Calculated properties

[DFT-r2SCAN] Sc₄Ir₇P₆ in Im3̄m, No. 229: elastic constant (C11) = 273 GPa, elastic constant (C12) = 172 GPa, elastic constant (C44) = 90.4 GPa